DFT results

[rev-vdW-DF2] atomic H adlayer on the Si-terminated ZrSi2(021) surface, axes c < a < b, 9.8 H atoms/nm² (remark: this method missed its lab check on pure metals): average H binding energy per atom relative to gas-phase ½ H2, negative when exothermic = -0.19 eV
[rev-vdW-DF2] atomic H adlayer on the Sc-terminated ScSi(010) surface, axes c < a < b, 10.3 H atoms/nm² (remark: this method missed its lab check on pure metals): average H binding energy per atom relative to gas-phase ½ H2, negative when exothermic = -0.14 eV
[BEEF-vdW on rescaled rev-vdW-DF2 geometries] H-adlayer-covered stepped Rh(211), 15.5 × 10¹⁴ H atoms/cm² (remark: the same calculation in rev-vdW-DF2 missed its lab check on pure metals): average H binding energy per atom relative to gas-phase ½ H2, negative when exothermic = -0.26 eV
[r²SCAN+rVV10 on rescaled rev-vdW-DF2 geometries] chemisorbed atomic H layer on the Ru(10-11) surface, 15.1 × 10¹⁴ H atoms/cm² (remark: the same calculation in rev-vdW-DF2 missed its lab check on pure metals): average H binding energy per atom relative to gas-phase ½ H2, negative when exothermic = -0.62 eV
[BEEF-vdW on rescaled rev-vdW-DF2 geometries] a layer of atomic H on the ferromagnetic Co(0001) surface, 14.7 H atoms/nm² (remark: the same calculation in rev-vdW-DF2 missed its lab check on pure metals): average H binding energy per atom relative to gas-phase ½ H2, negative when exothermic = -0.28 eV